We ran TASK on interstitial O near the a-SiO2/a-InGaZnO4 interface (3.2 Å into the amorphous InGaZnO4 from interface 2, bonded to 2 In + 1 O at charge +1, bonded to 3 In + 1 Zn at charge -2) (remark: one site in one model; a metastable level in HSE06; the glass itself may hold the carrier; includes a wider rearrangement of the stack; the same calculation in HSE06 missed its lab check) and found that its ε(0/-1) − E_VBM, a-InGaZnO4 is 2.06 eV.